Computed values

STe7W4 (#8), S_i⁰ center, 24-atom host supercell by HISS -> calculated max. energy gap near EF 0.557 eV, calculated energy gap between occupied and unoccupied states 0.557 eV